{"formula": "single Ru adatom on Cu(100) with Mn in a quarter of its top layer", "xc": "RPBE", "remark": "not checked against measurements; functionals disagree on its spin; the added element's arrangement is assumed", "adatom migration barrier for hopping in the most favorable direction [eV]": 0.858, "activation barrier for atomic exchange between the adatom and the surface layer [eV]": 0.761}
{"formula": "single W adatom on Ru(0001) with Ni in a quarter of its top layer", "xc": "RPBE", "remark": "not checked against measurements; the added element's arrangement is assumed", "adatom migration barrier for hopping in the most favorable direction [eV]": 0.884}